* CuPdO2 [Pmna, no. 53], temperature: 300, mass of: Cu, mass: 106.4: Boltzmann equation in the hybrid HSE06, with Cu's mass set to 106.4 (remark: without scattering by spins) lattice thermal conductivity along b at 300 K by the Boltzmann equation in HSE06, with one element's mass changed 58.84 W/(m K), lattice thermal conductivity along c at 300 K by the Boltzmann equation in HSE06, with one element's mass changed 60.42 W/(m K)
* FeAuO2 [R-3m, no. 166], temperature: 300, mass of: Au, mass: 63.5: Boltzmann equation in the hybrid HSE06, with Au's mass set to 63.5 (remark: without scattering by spins, k-mesh untested) lattice thermal conductivity along b at 300 K by the Boltzmann equation in HSE06, with one element's mass changed 17.02 W/(m K), lattice thermal conductivity along c at 300 K by the Boltzmann equation in HSE06, with one element's mass changed 29.66 W/(m K)
* Cu3In2CmO6 [C2/m], temperature: 300, grain: 50, mass of: Cm, mass: 175.0: Boltzmann equation in the hybrid HSE06, with Cm's mass set to 175 (remark: without scattering by spins) lattice thermal conductivity along b at 300 K by the Boltzmann equation in HSE06, with one element's mass changed 7.62 W/(m K), lattice thermal conductivity along c at 300 K by the Boltzmann equation in HSE06, with one element's mass changed 10.36 W/(m K), mean lattice thermal conductivity in grains of 50 nm at 300 K by the Boltzmann equation in HSE06, with one element's mass changed 4.27 W/(m K)
* Ba2CuTeO6 [Cmc21, no. 36], temperature: 300, mass of: Te, mass: 183.8: Boltzmann equation in the hybrid HSE06, with Te's mass set to 183.8 (remark: without scattering by spins) lattice thermal conductivity along b at 300 K by the Boltzmann equation in HSE06, with one element's mass changed 1.50 W/(m K), lattice thermal conductivity along c at 300 K by the Boltzmann equation in HSE06, with one element's mass changed 1.81 W/(m K)